DFT results

formula  symmetry  case  functional  remark  result
copper cobalt germanide (CuCo2Ge2)  P2/c  In on the Ge site (9-fold site), 1 in 12  DFT (PBEsol)  doubtful: it relaxed to a cell whose proportions differ from the given one's by over 8%  D(E) averaged from about 0.4 eV below to about 0.4 eV above EF 0.617 states/eV per atom; spin polarization P close to the Fermi level -4.73 %; total spin moment ms of the cell 2.376 μ_B; maximum local spin moment 0.327 μ_B
titanium niobium gallium carbide (TiNbGaC)  P-6m2  -  hybrid DFT (HSE06)  -  D(E) averaged from about 0.4 eV below to about 0.4 eV above EF 0.237 states/eV per atom; isotropic shear modulus μ (Hill approximation) 124.4 GPa; Hill-averaged Young's modulus 303.5 GPa; C11 350.4 GPa; C12 104.6 GPa; C13 103.8 GPa
K2MgZrSe3S  Pm  -  DFT (PBEsol)  -  me* 0.53 m0
bismuth aluminum oxide (Bi2Al4O9)  Pbam  P on the O site (site 2 of 4), 1 in 18  DFT (r2SCAN)  -  cell parameter a 7.652 Å; cell parameter along the b axis 8.511 Å; cell length c 5.745 Å; mean distance between the dopant and its 2 nearest neighbours 2.433 Å; relative variation of the volume per atom 4.449 %